Computed values

TiPtSi2 (Pmn21), (100) surface, 8.1 Å film / PW91 (remark: doubtful: it includes the strain energy of another functional's geometry) / surface energy γ 1.01 J/m²
Ga3Al2PAs4 (R3m), (11-20) surface, 6.0 Å film / SevenNet-l3i5 (machine-learned potential) / surface energy γ 0.66 J/m²
Nb5TaN6 (P-62m), (10-10) slab, 13.3 Å film / RPBE (remark: doubtful: it includes the strain energy of another functional's geometry) / surface energy γ 2.80 J/m²
CrB-type NbB (Cmcm), (001) surface, 9.5 Å film / DFT-PBE / surface energy γ 3.22 J/m²
AlScLuN3 (Imm2), (010) slab, 4.5 Å film / PET-OMAD-S (machine-learned potential) / surface energy γ 0.91 J/m²
CdAs (Pbca), (001) slab, 8.0 Å film / PET-OMAD-S (machine-learned potential) / surface energy γ 0.42 J/m²
VW (Cmmm), (100) surface, 7.7 Å film / DFT-PBE / surface energy γ 3.43 J/m²
ordered Zr0.25Ti0.75N (C2/m), (010) slab, 7.6 Å film / DFT-PBEsol / surface energy γ 2.95 J/m²
MgCaLi4Si2 (R3m), (11-20) slab, 9.0 Å film / PET-OMat-S (machine-learned potential) / surface energy γ 0.69 J/m²
ZrTi2CN2 (I4mm), (110) slab, 8.7 Å film / DFT-PBEsol / surface energy γ 1.50 J/m²
B27 TiSi, (010) slab, 7.3 Å film / PET-OMAD-S (machine-learned potential) / surface energy γ 2.15 J/m²
Ga2InAu2 (P63/mmc), (0001) slab, 6.4 Å film / DFT-PBEsol / surface energy γ 0.76 J/m²